DFT results

We ran LAK on Ga3AlBa2O8 (space group P3, trigonal) (remark: doubtful: it includes the strain energy of another functional's geometry) and found that its energy of mixing from BaAl2O4 and BaGa2O4 in the P6322 structure is 2.355 meV/atom.